* zinc-blende InP in F-43m, P on In's site next to P on In's site, charge 0, C1 symmetry, local vibrational mode: the 14th highest of 15 found about its light atoms, in a phonon gap: r2SCAN (remark: further local modes may be missing) share of the mode's kinetic energy on the defect's P with the shorter distance to its nearest P 0.13, share of the mode's kinetic energy on the defect's P with the longer distance to its nearest P 0.12, fraction of the mode's kinetic energy on one P atom 2.29 Å from the defect P (larger fraction of 2 such atoms) 0.08, squared amplitude of the mode's normalized mass-weighted eigenvector on one P atom 2.22 Å from the defect's P 0.08, fraction of the mode's kinetic energy on a P atom 2.29 Å from the defect P (smaller fraction of 2 such atoms) 0.06, squared amplitude of the mode's normalized mass-weighted eigenvector on one P atom 2.27 Å from the defect's P 0.04
* wurtzite ZnO in P63mc, substitutional Cu on the Zn site adjacent to substitutional Mg on the Zn site (Cu_Zn–Mg_Zn), charge 0, spin 1/2, about C1 symmetry, nucleus: Mg with 4 O at 1.95 to 1.97 Å, part of the defect, 3.24 Å from the atom with the most spin: HSE06 ²⁵Mg quadrupolar coupling constant CQ 1.10 MHz, EFG asymmetry parameter η 0.13, net spin within the atom's Voronoi cell -0.001 electrons
* O_i in amorphous InGaZnO4 with a low mass density of 5.24 g/cm³, at a site where it rests at charge 0 as a peroxide ion, with O bonded to Zn at 1.96 Å, Zn at 2.10 Å, In at 2.23 Å, and O bonded to Zn at 2.01 Å, In at 2.32 Å: HSE06 (relaxed in HSE06) (remark: a learned potential made the glass; not checked against measurements, and a related check on crystals missed; one site in one model; a lower form exists) double acceptor level (−1/−2) below Ec 1.53 eV, transition level (0/−2) above Ev 1.63 eV, double acceptor level (−1/−2) above Ev 1.20 eV
* lone Au adatom at a step of Pt(100) whose edge runs along a close-packed row: r2SCAN+rVV10 (remark: the program warned about an electronic state) E(step foot) − E(terrace) -0.117 eV
* ordered GeSe0.25S0.75 in P-1, substitutional P on the Ge site (P_Ge), an ordered alloy, on the 2i site with 2 S + 1 Se neighbours at a mean 2.47 Å: DD-RSH-CAM (remark: this method missed its lab check) transition level (+1/−1) above Ev 1.04 eV, transition level (+1/−1) below Ec 0.54 eV
* monoclinic HfO2 in P21/c, substitutional Si on the Hf site adjacent to substitutional Si on the Hf site (Si_Hf–Si_Hf), net spin 0 μB at charge 0 and 1 μB at charge -1: r2SCAN (remark: one charge is never the lowest (negative U); such values missed their lab check) lattice relaxation energy in charge state 0, starting from the relaxed structure of charge state -1 2.32 eV
* diamond (C), substitutional Mg impurity adjacent to a single vacancy (Mg_C–V_C), net spin 3 μB at charge -1 and 2 μB at charge -2: HISS (remark: the spin is unsure; such values missed their lab check) photoluminescence linewidth at 0 K for recombination of a conduction-band electron with the defect in charge state -1 0.07 eV, FWHM at 0 K of the luminescence from hole capture by a centre of charge -2 0.20 eV
* the aqueous cleavage of the Al-N bond of Al(OH)2(H2O)-NHAl(OH)2(H2O) (a cluster model of AlN) by HF2⁻ with NH4⁺, 3 further explicit waters, etchant at 1 mol/L, its parts already together, a path on which the metal first binds the new group: LC-ωPBE-D3(BJ)/SMD//B3LYP-D4 (remark: this method missed its lab check; includes the metal's uptake of water; the metal may hold too few waters; forms with a further bridge, which can be much lower, were left out) ΔG of the product complex vs. separated reactants (25 °C) -110.1 kJ/mol
* α-quartz SiO2(0001) surface with a coverage of 9.7 F per nm², etch step (*O)2SiF2 + Cl2(g) → (*O)SiClF2 + *OCl (Cl2 breaking the Si-O back bond), 1.44 nm² cell: HSE06-D3(BJ)//r2SCAN+rVV10 (remark: not checked against measurements) adsorption energy before reaction (negative if bound) -0.19 eV, reaction energy relative to the separated reactants 1.96 eV, product energy relative to the isolated reactants, at the most favourable site found 1.89 eV
* Ta4N3 in I4/mmm, substitutional vanadium on the Ta site, vacancy-ordered rock-salt structure, the lowest of the inequivalent sites: RPBE on r2SCAN geometries V site moment, m(V) 0.28 μB
* adsorbed Ni monomer on compressively strained Mo(110) (3%, biaxial): r2SCAN+rVV10 shortest adatom–Mo bond length at the saddle point of the hop with the lowest activation energy 2.33 Å, adatom height at the transition state of the easiest hop, relative to the clean surface's outermost atom 1.86 Å, Bader charge at the transition state of the lowest-barrier hop -0.32 e, absolute Hirshfeld spin moment of the adatom at the saddle point of the easiest hop 0.00 μB
* amorphous In-Ga oxide (In:Ga = 1:5), O atom (of a hydroxyl; neighbours Ga at 1.87 Å (which has 5 O), In at 2.19 Å (5 O); H at 0.978 Å; 0.98 Å from the defect) at interstitial H (charge +1; as a hydroxyl; nearest metals Ga at 2.4 Å, Ga at 2.5 Å, In at 2.7 Å, Ga at 2.8 Å and Ga at 3.0 Å): LAK with a full core hole on r2SCAN geometries (remark: such values missed their lab check; a learned potential made the glass) E_onset(with defect) − E_onset(without defect) for the same atom's O K-edge absorption 2.32 eV, centre-of-gravity shift of the O K-edge absorption spectrum with respect to the same atom in the defect-free cell 0.90 eV
* β-Si3N4 (0001) surface without adsorbates, surface Si atom (bonded to 3 N, and to F of the adsorbate; 0.2 Å below the adsorbate-free surface's top heavy atom; one of 2 alike) beside reacted CHF3 (split into CHF (on N) and 2 × F (on Si)), coverage 0.67 per nm²: r2SCAN ΔSCF on r2SCAN+rVV10 geometries (remark: its lab check passed, but had no case like this; the surface is metastable, as it has a lower form; other products may be lower) Si 2p3/2 binding energy (referenced to the vacuum level of the adsorbate-free surface, calibrated to one measured line) 106.81 eV, silicon 2p3/2 core-electron binding energy shift (ΔCEBE) from the same level in the substrate 0.00 eV, Si 2p3/2 XPS shift due to initial-state effects, measured from the substrate's own peak -0.32 eV, Si 2p3/2 XPS shift due to final-state effects, measured from the substrate's own peak 0.32 eV
* prereaction complex for gas-phase formation of Ti(NH2)3Cl and HCl from Ti(NH2)2Cl2 and NH3 by protonolysis, singlet: ωB97X-D3(BJ) distance between the Ti and Cl atoms whose bond is broken in the reaction 2.27 Å, titanium-chlorine bond order from Mayer analysis for the bond that the reaction breaks 0.96, distance between the H and N atoms whose bond is broken in the reaction 1.02 Å, hydrogen-nitrogen bond order from Mayer analysis for the bond that the reaction breaks 0.97, separation of the titanium and nitrogen atoms between which the reaction forms a bond 2.33 Å, Ti-N MBO (bond formed on reaction) 0.33
* reaction SiH* → H* + Si* on Si-terminated Mo3Si(110) precovered with 8.9 C per nm², 1.35 nm² cell: optB88-vdW//rev-vdW-DF2 (remark: the same calculation in rev-vdW-DF2 missed its lab check on clean surfaces' barriers; the surface itself rearranges; the layer rearranges into a higher form than its reference, and a lower one may exist; the barrier may be far too high, as the path may not begin at the reactant's lowest pose; may include a further rebuilding of the surface) Ea from the adsorbed reactant 1.02 eV
* rock-salt MgO, substitutional Nb on the Mg site (Nb_Mg), net spin 1 μB at charge +2 and 2 μB at charge +1: HSE06 mass-weighted lattice relaxation ΔQ between the +2 and +1 charge states 1.08 amu^½ Å, maximum atomic displacement between charge states +2 and +1 0.11 Å
* Ti3SiC2 in P63/mmc, H migration by the interstitial mechanism: r2SCAN (remark: not checked against measurements) diffusion barrier in the (001) plane without zero-point correction 0.39 eV, ZPE-corrected diffusion barrier in the (001) plane 0.39 eV
* gaseous TeMe, name: methyltellurium: G0W0@ωB97X-D3(BJ)//ωB97X-D3(BJ) (remark: not checked against measurements) binding energy of occupied level 7, counted from the highest, with levels of like energy grouped 17.9 eV, binding energy of occupied level 8, counted from the highest, with levels of like energy grouped 18.8 eV, binding energy of occupied level 9, counted from the highest, with levels of like energy grouped 23.2 eV
* amorphous Ga-Zn oxide (Ga:Zn = 1:5), Zn atom (bonded to 4 O at 1.95 to 2.09 Å), defect-free, quenched sample 7: LAK on r2SCAN geometries (remark: such values missed their lab check; a learned potential made the glass; the sign means little, as η is near 1) C_Q(⁶⁷Zn) 17.7 MHz
* near-interface O vacancy complexed with 2 F atoms at a-Al2O3/β-Ga2O3(-201), 0.7 Å into the amorphous Al2O3 from interface 2: r2SCAN (remark: one site in one model; a lower structure may be missing; includes a wider rearrangement of the stack; not checked against measurements) passivation reaction energy (negative if exothermic) exchanging atoms with F2 molecules (Fermi level at mid-gap of β-Ga2O3) -7.32 eV, passivation reaction energy (negative if exothermic) from 2 HF, releasing H2 (Fermi level at mid-gap of β-Ga2O3) -1.69 eV
* Rh(CH2CHCH2)3(a) → Rh(CH2CHCH2)2(CH2CHCH)(a) + H(a) on the Rh(211) surface with a preadsorbed oxygen density of 7.9 atoms/nm², 1.78 nm² cell: r2SCAN+rVV10//rev-vdW-DF2 (remark: the same calculation in rev-vdW-DF2 missed its lab check on clean surfaces' barriers; the slab's lower magnetic state isn't used; it binds differently on the clean surface) change in apparent activation energy relative to the clean surface, both measured from the gas phase 2.27 eV
* heavily boron-doped InP (F-43m, 1.2×10²¹ dopant atoms/cm³ on 6.25% of the indium sites), periodic array of neutral dopants, at the undoped r2SCAN+rVV10 lattice, no spin-orbit coupling: r2SCAN (remark: the same calculation in HSE06 missed its lab check) theoretical bandgap shift upon doping, measured between the host-like band edges -0.229 eV
* shorted thin-film capacitor of wurtzite-structured Al0.67Sc0.33N(0001) with Ti-terminated TiN(111) as top and bottom electrodes, 8 cation planes thick, ordered alloy with zigzag chains of the rarer cation, rock-salt TiN strained to fit the film, abrupt single-domain model, with Pt in place of the metal of the electrode's first plane at its top interface, polarized toward the top interface: r2SCAN+rVV10 (remark: not checked against measurements; the electrode is strained by up to 5.6%; an electrode reconstructed) Pz(film center)/Pz(bulk) 108 %
* 4H-SiC in P63mc, substitutional Mg on the Si site adjacent to substitutional S on the C site (Mg_Si–S_C), 4H polytype, charge +1, spin 1/2, on the quasi-cubic site of C and the quasi-cubic site of Si, about C1 symmetry, nucleus: Mg with 4 C at 2.02 to 2.57 Å and 1 S at 2.36 Å, part of the defect, 2.1 Å from the atom with the most spin: DD-PBE0 on HSE06 geometries ²⁵Mg quadrupolar coupling constant CQ -19.4 MHz, net spin within the atom's Voronoi cell 0.048 electrons